Simulation summary

| formula | space group | functional | formation energy [eV per atom] |
|---|---|---|---|
| V3MoN2 | P3m1 | r2SCAN+rVV10 | -0.86 |
| lead hexafluorozirconate | Cmme, No. 67 | r2SCAN meta-GGA | -3.55 |